* La4RuZn [Cmmm]: PBEsol+DMFT calculated electronic band gap 0.00 eV
* Ru3Ga [Fm-3m], on the lattice of Fe3Ga: r²SCAN calculated electronic band gap 0.00 eV
* Al2SiS [I-42d]: QSGW calculated electronic band gap 1.98 eV
* Ca3AlGa2Si2NbO14 [C2], uniaxial strain ∥ [100]: +1%, transverse dimensions constant: r2SCAN+D3(BJ)-ATM calculated electronic band gap 4.29 eV
* indium(II) selenide [C2/m], [001] axis strained uniaxially by -1.5%: vdW-DF2 (remark: doubtful: the k-points may have missed a band edge, or a crossing of bands) calculated electronic band gap 0.63 eV [expt.: unstrained InSe (γ (InSe-I)): band gap 1.27 eV (298 K)]
* In7AlP8 [F-43m]: GW (G0W0@r2SCAN) calculated electronic band gap 1.62 eV
* NiVBaP2 [I-4m2]: HSE calculated electronic band gap 0.00 eV
* YBaO2Cl [P4mm]: GGA-PBEsol calculated electronic band gap 3.46 eV
* Sn2ZnBeAs4 [I-42m]: HSE calculated electronic band gap 0.81 eV
* ZrMo2O8 [C2/c], -1.5% uniaxial strain along [001]: DFT-LDA calculated electronic band gap 2.86 eV
* ZnAu2Ti [I4/mmm], at the lattice parameters of TiPd2Zn: GGA-PBEsol calculated electronic band gap 0.00 eV
* double perovskite NbScBa2O6, at a pressure of 8 GPa: SCAN+rVV10 calculated electronic band gap 3.33 eV